Computed values

compound & system & functional & remark & result \\
\hline
(101) face of alpha-cristobalite SiO$_{2}$ carrying 4.9 hydroxyls per square nanometre as single silanols & O atom (in C13H17O4Zr; bonded to C and Zr; accepting 2 H bonds from O) of the adsorbed product of the step O-Zr(MeCp)2(OMe)* + O3 → O-Zr(MeCp)(OMe)(MeCpO3)* (earlier: Zr(MeCp)2Me(OMe) binds at O-H and loses Me as CH4), coverage 0.61 per nm² & r²SCAN ΔSCF on r²SCAN+rVV10 geometries & its lab check passed, but had no case like this; the product may have lower forms & E$_{B}$(O 1s) (adsorbate-free surface E$_{vac}$ = 0, calibrated to one experimental line) 537.76 eV; XPS chemical shift of O 1s from the substrate component -0.21 eV; O 1s core-level shift excluding final-state screening, relative to the same line of the substrate 0.65 eV; O 1s XPS shift due to final-state effects, measured from the substrate's own peak -0.86 eV \\
hydroxylated (-111) surface of monoclinic ZrO$_{2}$ with 4.5 bridging OH groups per nm² & O atom (bonded to C, and to Zr of the surface) of intact adsorbed MeCHO, coverage 0.75 per nm² & HSE06 ΔSCF on r²SCAN+rVV10 geometries & its lab check passed, but had no case like this; a bond of the surface opens & E$_{B}$(O 1s) (adsorbate-free surface E$_{vac}$ = 0, calibrated to one experimental line) 535.42 eV; XPS chemical shift of O 1s from the substrate component 0.78 eV \\
hydroxylated monoclinic HfO2(-111), with 2.3 terminal OH and 2.3 bridging OH per nm² & surface O atom (bonded to 2 Hf, and to Sn of the adsorbate; 0.6 Å below the adsorbate-free surface's top heavy atom) beside the adsorbed product of the step O-H* + O-Sn(NMe2)3* → (O)2Sn(NMe2)2* + HNMe2 (earlier: Sn(NMe2)4 binds at O-H and loses NMe2 as HNMe2), coverage 0.76 per nm² & HSE06 ΔSCF on r²SCAN+rVV10 geometries & its lab check passed, but had no case like this; the product may have lower forms & E$_{B}$(O 1s) (adsorbate-free surface E$_{vac}$ = 0, calibrated to one experimental line) 535.60 eV; XPS chemical shift of O 1s from the substrate component 0.40 eV \\
non-crystalline Al$_{2}$O$_{3}$ carrying 7.2 OH per nm² of surface & surface O atom (bonded to H and Al, and to Mo of the adsorbate; 0.6 Å below the adsorbate-free surface's top heavy atom) beside reacted Mo(NtBu)2(NMe2)2 (turned into C12H31MoN4 (with H from the slab, on O)), coverage 0.45 per nm² & r²SCAN ΔSCF on r²SCAN+rVV10 geometries & its lab check passed, but had no case like this; one small patch, and a learned potential made the glass; the surface is metastable, as it has a lower form; other products may be lower & E$_{B}$(O 1s) (adsorbate-free surface E$_{vac}$ = 0, calibrated to one experimental line) 536.95 eV; XPS chemical shift of O 1s from the substrate component 0.92 eV; O 1s core-level shift excluding final-state screening, relative to the same line of the substrate 0.69 eV; O 1s XPS shift due to final-state effects, measured from the substrate's own peak 0.23 eV \\